Simulation summary

amorphous ternary oxide containing indium and zinc in a mole ratio of 1 to 1, O atom (bonded to 4 In; 2.97 Å from the defect) at interstitial H (charge -1; as H on metal; nearest metals Zn at 1.7 Å, In at 1.9 Å, Zn at 2.5 Å, Zn at 3.2 Å and In at 3.3 Å)
functional: r2SCAN meta-GGA
remark: not checked against measurements; a learned potential made the glass; usually not the lowest form at this charge; without the cell's charged background, about 0.2 eV higher per unit of positive charge; with the core hole its sign may differ
ΔEB(O 1s, initial state) with respect to the pristine-film O average: 0.03 eV
O 1s binding energy shift without final-state effects, relative to the same atom in the absence of the defect: -0.22 eV

amorphous ternary oxide containing indium and zinc in a mole ratio of 1 to 3, O atom (bonded to 4 Zn; 2.89 Å from the defect) at interstitial H (charge -1; as a hydroxyl; nearest metals Zn at 2.2 Å, Zn at 2.4 Å, Zn at 2.4 Å, Zn at 2.4 Å and Zn at 2.4 Å)
functional: r2SCAN meta-GGA
remark: not checked against measurements; a learned potential made the glass; it may ionize in a larger cell; metals trap two of the electrons, and in HSE06 such forms are almost never as stable as charge +1; without the cell's charged background, about 0.2 eV higher per unit of positive charge; with the core hole its sign may differ
ΔEB(O 1s, initial state) with respect to the pristine-film O average: 0.15 eV
O 1s binding energy shift without final-state effects, relative to the same atom in the absence of the defect: -0.04 eV